DFT results

1. CH3CHOH on Rh(111) precovered with C5HF6O2 (hfac) at 1.3 per nm², 1.57 nm² cell, hfac: hexafluoroacetylacetonate: rev-vdW-DF2 nearest surface Rh distance from adsorbate C 2.10 Å, nearest surface Rh distance from adsorbate O 2.17 Å, C–H bond length in the adsorbate 1.10 Å, adsorbate C–C bond length 1.51 Å, C–O bond length in the adsorbate 1.47 Å, O–H bond length in the adsorbate 0.98 Å